Simulation summary

According to DFT (PBEsol), the band of the O-H stretch of OH bonded to Si (the higher in wavenumber of 2 such; one mode per cell) on amorphous Si2N2O at surface coverages of 1.7 nm⁻² for NH2, 3.4 nm⁻² for OH and 3.4 nm⁻² for NH (simulation cell of 1.2 nm²) (remark: not checked against measurements; one small patch, and a learned potential made the glass) has a surface-normal component of the infrared intensity per cell of 4.1 km/mol.
According to transition-state theory on r²SCAN+rVV10, the reaction O-H* + Hf(MeCp)2Me2 → O-Hf(MeCp)Me2* + MeCpH (Hf(MeCp)2Me2 = dimethylbis(methylcyclopentadienyl)hafnium) at a full inhibitor layer of aniline (bound by aniline + OH* → C6H6N* + H2O; 4.2 per nm²) on amorphous HfO2 with 6.7 OH per nm² (1.19 nm² cell, gas at 10 Pa) (remark: not checked against measurements; crowded by its periodic images; from a constrained structure, not a true saddle; one patch of a glass that a learned potential made; with estimated vibrations) has a log10 of the frequency factor for reaction of the adsorbed molecule in s⁻¹ at 250 °C of 11.9 and a log10 of the rate constant from the adsorbed state in s⁻¹ at 250 °C of -50.9.
At the ωB97X-D3(BJ) level, the transition state of the gas-phase protolysis Ti(N(CH3)2)4 + NH3 → Ti(N(CH3)2)3(NH2) + HN(CH3)2 (singlet path) shows a H···N separation in the nascent bond of 1.28 Å and a H–N Mayer bond order (forming bond) of 0.43.
According to r²SCAN+rVV10//rev-vdW-DF2, the reaction CH2CHC* → CHCHC* + H* on Al/Sc-terminated Al3Sc(111) (remark: not checked against measurements) has a ΔE_r (each adsorbed species calculated separately) of -0.21 eV.
At the r²SCAN+rVV10 level, the etch step *Mg + *OH + HCl(g) → *Mg-Cl + H2O(g) (HCl turning OH into H2O; once the site has reacted with 1 HCl) on clean MgO(100) surface (in-plane cell area of 1.41 nm²) (remark: not checked against measurements; the product is barely a minimum) shows a backward activation energy E_a,b (adsorbed products as reference) of 0.00 eV.
At the PBE0-D3(BJ)//ωB97X-D3(BJ) level, gaseous MgCl(SMe) (name: chloro(methanethiolato)magnesium) (remark: not checked against measurements) shows an ionization energy without geometry relaxation of 8.98 eV, an IE_ad of 8.72 eV, a vertical electron affinity EA_v of 0.36 eV, an electron affinity E(optimized neutral) − E(optimized anion) of 1.07 eV and an anion vertical electron detachment energy (VEDE) of 1.73 eV.
At the transition-state theory on PBE0-D3(BJ) level, the gas-phase reaction Te(NHtBu)2 → Te(NH2)(NHtBu) + Me2C=CH2 (remark: not checked against measurements) shows a log10 k_uni (s⁻¹) in the high-pressure limit at 200 °C of -14.9, a log10 k_uni (s⁻¹) in the high-pressure limit at 300 °C of -9.9 and a log10 k_uni (s⁻¹) in the high-pressure limit at 400 °C of -6.4.
According to ωB97M-V/C-PCM//B3LYP-D4, F⁻-induced Si–O scission of Si(OSiH3)2(NH2)-OSiH3 (SiON cluster model) in water (1 M etchant, 3 more waters treated explicitly, associative channel) (remark: this method missed its lab check; in ωB97M-V/SMD it lies below a neighboring minimum, so is no barrier from that side) has a relative Gibbs energy of TS1 (Si-F formation, 25 °C, separated reactants taken as zero) of 37.7 kJ mol⁻¹.